Computed values

trigonal ordered Ga0.75Al0.25Se0.625S0.375 [P3m1, no. 156] ((0001) plane strained biaxially by +3%, remaining dimensions unchanged) was studied in HSE06+D3 (remark: doubtful), where its average electron effective mass equals 0.20 mₑ.